When initially clean monoclinic HfO2(-111) with 10.7 HF per nm² adsorbed (surface unit cell of 1.31 nm²) is calculated with HSE06//r2SCAN+rVV10 (remark: a rebuilt layer, which a real surface needn't reach), the vacuum-level shift ΔE_vac from the unmodified surface, with the slab-interior potential as reference is 0.63 eV.